Computed values

When a surface Zr atom (bonded to 6 O, and to F of the adsorbate; 1.3 Å below the adsorbate-free surface's top heavy atom; one of 2 alike) beside intact adsorbed BF3 on ZrO2(-111) (monoclinic, clean surface) (coverage 0.75 × 10¹⁴ cm⁻²) is calculated with r²SCAN ΔSCF on r²SCAN+rVV10 geometries (remark: its lab check passed, but had no case like this; its calibration, in a metal, may not carry over; less sure for a transition metal in a compound), the Zr 3d5/2 binding energy (referenced to the vacuum level of the adsorbate-free surface, calibrated to one measured line) is 186.93 eV.